Simulation summary

* Bi2ScAlO6 (space group R3): MACE-MPA-0 (machine-learned potential) formation energy -2.4 eV per atom
* beta-strontium carbodiimide (space group R-3m), at p = 8 GPa: TPSS computed smallest direct gap 4.401 eV
* Al8Si (space group I4/mmm): AM05 (remark: doubtful: it includes the strain energy of another functional's geometry) formation energy 0.0 eV per atom
* C2Ga2Mn3V (space group P3m1): DFT-PBEsol magnetic moment 0.6 μB per atom
* InGeTe2 (space group R-3m): MACE-MPA-0 (machine-learned potential) lowest optical phonon at the zone centre (negative if imaginary) 48.44 cm⁻¹
* Mo2NbTa4 (space group Cmmm): DFT-HSE06 formation energy 0.0 eV per atom
* ordered Mg0.5Cd0.25Zn0.25S (space group P-4m2): DFT-r2SCAN lowest optical phonon at the zone centre (negative if imaginary) 55.48 cm⁻¹, mean lattice thermal conductivity at 300 K 10.06 W/(m K), lattice thermal conductivity across the c axis at 300 K 11.63 W/(m K), lattice thermal conductivity along the c axis at 300 K 6.932 W/(m K), mean lattice thermal conductivity at 300 K with a single isotope of each element 10.44 W/(m K)
* Lu3TeS2 (space group P-3m1): DFT-PBEsol bulk modulus 94 GPa
* PdPtTe4 (space group P21/c): DFT-r2SCAN computed band gap 0.0 eV
* AgF8La2 (space group C2/m): DFT-PBEsol (remark: without LO-TO splitting) highest zone-center phonon 442 cm⁻¹
* γ-CuTi (space group P4/nmm), biaxially strained by -3% in the (110) plane: optB88-vdW density of states within about 0.2 eV of the Fermi level 0.585 states/eV per atom, mean Fermi velocity 3.944 10⁵ m/s, energy relative to the unstrained cell 23.03 meV/atom, mean in-plane stress, positive in tension -9.118 GPa
* GaInPdRu (space group Pmmm): DFT-HSE06 density of states within about 0.2 eV of the Fermi level 0.288 states/eV per atom, mean Fermi velocity 6.418 10⁵ m/s
* Ba4Ca4Ga3Sn (space group P1): DFT-r2SCAN formation energy -0.4 eV per atom
* ordered Rb0.5Li0.5TaO3 (space group Pmm2), in the KLiTa2O6 lattice: DFT-HSE06 computed smallest direct gap 3.812 eV
* AsBaGeRh2 (space group I4mm), biaxially strained by +1.5% in the (001) plane: DFT-r2SCAN lowest optical phonon at the zone centre (negative if imaginary) 77.50 cm⁻¹
* AsHf4N2Sb (space group P-6m2): HSE03 volume 16 Å³ per atom
* Pb4Cd2Se5S (space group C2/m): DFT-r2SCAN volume 27 Å³ per atom
* NaZnSb (space group P63/mmc): DFT-r2SCAN computed smallest direct gap 1.107 eV
* HfRh4Ta3 (space group Cm), biaxially strained by +1.6% in the (001) plane: DFT-PBEsol (remark: without LO-TO splitting) highest zone-center phonon 205 cm⁻¹
* ordered Rb0.5K0.5CuSe (space group P-3m1): DFT-PBEsol bulk modulus 40 GPa
* O8TiW2 (space group P-3m1): HSE06+D3 computed smallest direct gap 4.091 eV
* NbRu6Si4W (space group I4/mmm): PET-OMAD-S (machine-learned potential) (remark: without LO-TO splitting) highest zone-center phonon 407 cm⁻¹
* N2TiW (space group Pmm2): revTPSS (remark: doubtful: it includes the strain energy of another functional's geometry) formation energy -1.1 eV per atom
* rock-salt yttrium(III) nitride (space group Fm-3m), under +3.6% shear between [001] and [110]: rVV10 lowest optical phonon at the zone centre (negative if imaginary) 174.8 cm⁻¹
* MnRh (space group Pm-3m), +1.6% biaxial strain in the (110) plane: DFT-HSE06 density of states within about 0.2 eV of the Fermi level 0.430 states/eV per atom, spin polarisation near the Fermi level -2.96 %, largest spin moment on one atom 4.324 μB, energy relative to the unstrained cell 6.421 meV/atom, mean in-plane stress, positive in tension 4.188 GPa; vs experimental value: unstrained MnRh (tetragonal CuAu (L1_0) type, P4/mmm): ordered moment 2.3 μB (for Mn, 77 K, neutron diffraction)
* BiCdPSi (space group I212121): DFT-r2SCAN (remark: doubtful: the gap is so narrow that the bands may be crossed or inverted) computed band gap 0.0 eV
* ordered Sr0.5Ca0.5O (space group I41/amd): AFQMC cohesive energy 5.341 eV/atom
* kesterite Cu2CdGeSe4 (space group I-4): LAK (remark: doubtful: it includes the strain energy of another functional's geometry) formation energy -0.4 eV per atom
* FeIrNi (space group I4mm): SevenNet-l3i5 (machine-learned potential) (remark: doubtful: it relaxed to a cell whose proportions differ from the given one's by over 8%) shear modulus (Hill average) 85.46 GPa, Young's modulus (Hill average) 224.6 GPa, elastic constant C11 274.4 GPa, elastic constant C12 128.8 GPa, elastic constant C13 180.4 GPa, elastic constant C33 308.2 GPa
* GaSeZr (space group P4/nmm): SCAN+rVV10 formation energy -1.1 eV per atom
* MgGa4P4S (space group R3m), on the lattice of CdGa4P4S: DFT-PBEsol lowest optical phonon at the zone centre (negative if imaginary) 46.03 cm⁻¹
* CdCs2S2 (space group Ibam), +1.6% biaxial (010) strain at constant perpendicular cell length: DFT-PBEsol energy relative to the unstrained cell 2.624 meV/atom, mean in-plane stress, positive in tension 0.744 GPa